[r2SCAN+D3(BJ)] HRhS2 (Pmn21): strong-absorption onset (α = 10 μm⁻¹) = 1.124 eV, reflectance at 589 nm = 31.20 %, refractive index n (λ = 589 nm) = 2.885, absorption index k at 589 nm = 1.296, refractive index n (λ = 193 nm) = 1.623, absorption index k at 193 nm = 1.155
[HSE] stannous oxide (Pca21), under uniaxial strain of +1.5% in the [100] direction: strong-absorption onset (α = 10 μm⁻¹) = 3.346 eV, reflectance at 589 nm = 20.54 %, refractive index n (λ = 589 nm) = 2.658, absorption index k at 589 nm = 0.000, refractive index n (λ = 193 nm) = 1.559, absorption index k at 193 nm = 1.345; vs lab value: unstrained SnO (P4/nmm): refractive index 2.78 (at 589 nm)